Within r2SCAN with half a core hole, an O atom (neighbours Ga at 1.91 Å (which has 5 O), Zn at 1.94 Å (4 O), Zn at 2.07 Å (4 O), Zn at 2.22 Å (4 O); 3.93 Å from the defect) at an O vacancy (charge 0; the missing O was bonded to 3 In and 1 Ga; nearest metals Ga at 1.7 Å, In at 2.2 Å, In at 2.5 Å, In at 2.6 Å and Zn at 3.1 Å) in amorphous In-Ga-Zn-O (In:Ga:Zn = 1:3:2) (remark: such values missed their lab check; a learned potential made the glass) is found to have a change in oxygen K-edge X-ray absorption onset energy from that of the same atom without the defect of 0.22 eV and an O K-edge XAS centroid shift vs. the same atom in the defect-free structure of -0.21 eV.
An O atom (neighbours Ga at 1.83 Å (which has 4 O), Zn at 1.98 Å (4 O), In at 2.18 Å (3 O); 3.72 Å from the defect) at an O vacancy (charge 0; the missing O was bonded to 3 In; nearest metals In at 1.9 Å, In at 2.0 Å, In at 3.0 Å, Zn at 3.3 Å and In at 3.6 Å) in amorphous InGaZnO4 of low density (4.75 g/cm³) was studied in r2SCAN with a full core hole (remark: such values missed their lab check; a learned potential made the glass), where its change in oxygen K-edge X-ray absorption onset energy from that of the same atom without the defect equals -0.16 eV and its O K-edge XAS centroid shift vs. the same atom in the defect-free structure equals -0.10 eV.